With HSE06 on r2SCAN geometries, we obtain for an O atom (of a hydroxyl; neighbours In at 2.17 Å (which has 6 O), In at 2.18 Å (6 O), In at 2.37 Å (4 O); H at 0.990 Å; 0.99 Å from the defect) at interstitial H (charge -1; as a hydroxyl; nearest metals Zn at 2.2 Å, In at 2.6 Å, Ga at 2.6 Å, In at 2.7 Å and In at 2.8 Å) in melt-quenched amorphous InGaZnO4 (quench rate 3 K/ps) (remark: such values missed their lab check; a learned potential made the glass; metals trap two of the electrons, and in HSE06 such forms are almost never as stable as charge +1; includes a lasting rearrangement of the glass) a nuclear quadrupole coupling constant C_Q of ¹⁷O of -5.09 MHz and an electric-field-gradient (EFG) asymmetry η of 0.84.